Computed values

Within DFT-PBE, LiTl2Bi3Se6 (No. 12) ((010) plane strained biaxially by +1.5%) is found to have a maximum distance from Tl to its first-shell neighbors of 3.310 Å and a strain along the (010) plane normal of -0.895 %.
TlCl (thallous chloride) (No. 63) ((100) plane strained biaxially by +0.5%) was studied in DFT-PBEsol, where its maximum distance from Tl to its first-shell neighbors equals 3.669 Å and its strain along the (100) plane normal equals -0.533 %.